Simulation summary

1. WFeB2 [Pnma], +2% uniaxial strain along [001], other dimensions held: PET-OMat-S (machine-learned potential) E$_{strain}$ 5.027 meV atom⁻¹, σ$_{uniaxial}$ (tensile > 0) 7.874 GPa
2. hexagonal Co$_5$Al [P$\bar{6}$2m], -2% biaxial strain in the (0001) plane: DFT (PBEsol) E$_{strain}$ 13.54 meV atom⁻¹, mean in-plane stress σ$_∥$ (positive = tensile) -10.29 GPa
3. HfTi2Zn2Al2 [C2/m], +2.25% biaxial strain in the (001) plane, other dimensions held: PET-MAD-S 1.6 (machine-learned potential) E$_{strain}$ 12.01 meV atom⁻¹, mean in-plane stress σ$_∥$ (positive = tensile) 5.056 GPa
4. Lu3Ru2Al [P4/mmm], -3.6% biaxial strain in the (001) plane: PET-OMAD-S (machine-learned potential) E$_{strain}$ 25.36 meV atom⁻¹, mean in-plane stress σ$_∥$ (positive = tensile) -5.580 GPa
5. monoclinic indium orthoniobate (InNbO$_4$) [P2/c], -2% biaxial strain in the (001) plane: PET-MAD-S 1.6 (machine-learned potential) E$_{strain}$ 8.466 meV atom⁻¹, mean in-plane stress σ$_∥$ (positive = tensile) -5.763 GPa
6. RhAgP2O8 [C2/m], +2% biaxial strain in the (001) plane: MACE-MPA-0 (machine-learned potential) E$_{strain}$ 4.352 meV atom⁻¹, mean in-plane stress σ$_∥$ (positive = tensile) 2.614 GPa
7. RbBrCl2 [R-3m], +2% biaxial strain in the (0001) plane, other dimensions held: DFT (LDA) E$_{strain}$ 3.466 meV atom⁻¹, mean in-plane stress σ$_∥$ (positive = tensile) 0.920 GPa
8. NiCu4Al2 [R-3m], +2.4% uniaxial strain along [11-20]: EAM (force field) E$_{strain}$ 0.959 meV atom⁻¹, σ$_{uniaxial}$ (tensile > 0) 0.911 GPa
9. monoclinic AlIn$_2$GaP$_3$Sb [Pm], +1.6% biaxial strain in the (001) plane, other dimensions held: DFT (r2SCAN) E$_{strain}$ 6.544 meV atom⁻¹, mean in-plane stress σ$_∥$ (positive = tensile) 2.518 GPa
10. orthorhombic Hg$_7$O$_3$Cl$_2$ [Pbcm], +1% biaxial strain in the (001) plane: DFT (PBEsol) E$_{strain}$ 0.886 meV atom⁻¹, mean in-plane stress σ$_∥$ (positive = tensile) 0.649 GPa
11. tetragonal LiCu$_2$AgZrSe$_4$ [P$\bar{4}$2m], +4.5% shear strain between [001] and [100]: DFT (PBEsol) E$_{strain}$ 2.016 meV atom⁻¹, σ$_{shear}$ 0.640 GPa
12. tetragonal Mn$_2$Mo$_3$Pt$_2$Ni$_3$ [P4/mmm], +1% biaxial strain in the (110) plane: MACE-MPA-0 (machine-learned potential) E$_{strain}$ 2.197 meV atom⁻¹, mean in-plane stress σ$_∥$ (positive = tensile) 2.485 GPa
13. permingeatite (Cu$_3$SbSe$_4$), -1.5% biaxial strain in the (110) plane: PET-OMAD-S (machine-learned potential) E$_{strain}$ 2.768 meV atom⁻¹, mean in-plane stress σ$_∥$ (positive = tensile) -1.386 GPa
14. tetragonal Sn$_5$SSe$_3$Te [I4mm], -2% uniaxial strain along [001]: PET-OMAD-S (machine-learned potential) E$_{strain}$ 3.021 meV atom⁻¹, σ$_{uniaxial}$ (tensile > 0) -1.887 GPa
15. tetragonal NiAu$_8$ [I4/mmm], +2% uniaxial strain along [100]: PET-OMat-S (machine-learned potential) E$_{strain}$ 0.402 meV atom⁻¹, σ$_{uniaxial}$ (tensile > 0) 0.343 GPa
16. Mg4ZnHgAs4 [P3m1], -4.5% uniaxial strain along [0001]: PET-MAD-S 1.6+D3(BJ) (machine-learned potential) E$_{strain}$ 12.81 meV atom⁻¹, σ$_{uniaxial}$ (tensile > 0) -4.464 GPa